Simulation summary

crystal	symmetry	case	method	remark	result
triclinic Ge11Si	P1	Al replacing Ge (Al_Ge) (site 3 of 11), 1 out of 22	DFT-PBE	doubtful: it includes the strain energy of another functional's geometry	substitution energy 0.22 eV
trigonal cadmium magnesium zinc selenide CdMg3Zn2Se6	P3m1	-	SevenNet-0 (machine-learned potential)	-	elastic constant C44 13.81 GPa; highest zone-centre vibration of the computed cell 279.5 cm⁻¹; energy of mixing from CdZn5Se6 and CdMg5Se6 in the P3m1 structure 8.579 meV/atom
orthorhombic SrMgF4 (strontium magnesium tetrafluoride)	Cmc21	Na replacing Mg (Na_Mg), 1 out of 4	DFT-PBE	-	substitution energy 5.89 eV
Sn2Sb2Te5	Cm	(010) surface, 9.3 Å film	HSEsol	-	calculated band gap 0.00 eV
orthorhombic lanthanum scandium aluminum oxide LaScAl2O6(100)	Imm2	thickness t = 10.7 Å	DFT (LDA)	doubtful: the cells may differ in a second way, such as a distortion that only some of them made, so their differences needn't come from the stated change	calculated smallest direct gap 3.466 eV
orthorhombic CsCNS(100)	Pnma	thickness t = 11.9 Å	PET-OMat-S (machine-learned potential)	-	surface energy 0.08 J/m2
monoclinic Bi2Cd2O4BrCl	Pm	-	optB86b-vdW	-	hole mass (harmonic mean over directions) 2.250 m_e
trigonal gallium indium nitride Ga2InN3	P3m1	Mg replacing In (Mg_In), 1 out of 4	MACE-MPA-0 (machine-learned potential)	-	substitution energy -1.29 eV
Ta2NiSe5	Cmcm	sheet, 2 layers	DFT-PBE	-	calculated band gap 0.00 eV
monoclinic AlCl3 (aluminium trichloride)	C2/m	-	optB88-vdW	-	mean electron effective mass 1.00 m_e
tetragonal Ti-Ta-Ru compound TiTaRu2(110)	P4/mmm	thickness t = 8.7 Å	DFT (r2SCAN)	-	work function 4.61 eV
monoclinic tin platinum sulfide SnPtS4	P2/m	two-dimensional (2D) nanosheet, 1L nanosheet	HSE06@PBE	-	calculated band gap 2.05 eV